Calculated properties

With r2SCAN meta-GGA, we obtain for the (110) surface of InNiBi (F-43m) (6.7 Å film) a surface energy γ of 0.62 J/m^2.
Calculations on the (010) surface of Mg5SSe4 (Immm) (10.8 Å film) with vdW-DF (remark: doubtful: it includes the strain energy of another functional's geometry) yield a surface energy γ of 0.40 J/m^2.
With PBEsol+D3(BJ), we obtain for a (010)-oriented Ag2ClBr surface (Fmm2, #42) (5.9 Å film) (remark: doubtful: it includes the strain energy of another functional's geometry) a surface energy γ of 0.24 J/m^2.
Calculations on a (010)-oriented Rb4Au2O surface (C2/m, #12) (8.7 Å film) with HSE06 hybrid DFT yield a surface energy γ of 0.15 J/m^2.